{"compound": "methyl-functionalized amorphous SiO2 (model of SiOCH) with 2.8 Si-CH3/nm² and 1.4 OH/nm²", "system": "reaction O-H* + Ru(dmpd)2 → O-Ru(dmpd)* + Hdmpd (Ru(dmpd)2 = bis(2,4-dimethylpentadienyl)ruthenium) at a full inhibitor layer of (dimethylamino)trimethylsilane (bound by SiMe3(NMe2) + H* → SiC3H9* + C2H7N; 0.7 per nm²), 1.45 nm² periodic slab model", "method": "optB88-vdW//r2SCAN+rVV10", "remark": "not checked against measurements; one patch of a glass that a learned potential made; the slab may have a lower form", "ETS relative to the separated reactants [eV]": 0.58, "activation energy from the adsorbed state [eV]": 1.48, "inhibitor-induced shift in transition-state energy (inhibited minus uninhibited surface, each at its best site) [eV]": 0.41, "ΔE, separated reactants → adsorbed products [eV]": -0.17, "overall reaction energy, separated reactants to separated products [eV]": 0.99}